Q: What does HSE06+D3(BJ) give for rhombohedral Ti<sub>2</sub>ZrSe<sub>6</sub> (R-3)?
A: The volume is 21.4 Å³ per atom.